Computed values

When Sc₂MgIr₅B₂ (space group P4/mbm) is calculated with r2SCAN meta-GGA, the mean Bader atomic volume of scandium is 9.5 Å³, the mean Bader atomic volume of magnesium is 4.7 Å³, the mean Bader atomic volume of iridium is 19.8 Å³ and the mean Bader atomic volume of boron is 6.3 Å³.

We ran r2SCAN+rVV10 on C₄H₅N₃I₂ (space group P-1) and found that its 11 component of the elastic stiffness tensor in Voigt notation is 51.8 GPa, its 12 component of the elastic stiffness tensor in Voigt notation is 8.1 GPa, its 13 component of the elastic stiffness tensor in Voigt notation is 3.2 GPa, its 22 component of the elastic stiffness tensor in Voigt notation is 25.9 GPa, its 23 component of the elastic stiffness tensor in Voigt notation is 4.1 GPa and its 33 component of the elastic stiffness tensor in Voigt notation is 17.0 GPa.